DFT results

| Crystal | Symmetry | System | Method | Remark | Atomic spin population (Voronoi partitioning) [electrons] |
|---|---|---|---|---|---|
| diamond cubic Si | Fd-3m | Zn on Si's site next to interstitial F, charge +1, spin 1, about Cs symmetry, nucleus: Si with 3 Si at 2.32 to 2.34 Å and 1 Zn at 2.42 Å, 4.2 Å from the atom with the most spin, mean of 2 alike | PBEsol on HSE06 geometries | the ground state is unsure; not fully relaxed; sensitive to the k-mesh | 0.145 |